Calculated properties

Calculations on Be₃HgS₂Se₂ (Pmm2) with r2SCAN yield an average volume per atom of 18.3 Å³/atom.
With vdW-DF2, we obtain for TlMgScCl₆ (thallium magnesium scandium chloride) (P312) a formation enthalpy of -2.11 eV atom⁻¹.
With PBEsol, we obtain for CaLuGaSi (calcium lutetium gallium silicide) (Amm2) an average volume per atom of 22.0 Å³/atom.
With r2SCAN, we obtain for BaCaCu₄Si₄ (barium calcium copper silicide) (Cmmm) (cell parameters taken from BaCaAu₄Si₄) (remark: without LO-TO splitting) a highest-frequency Γ mode without LO–TO splitting of 283 cm-1.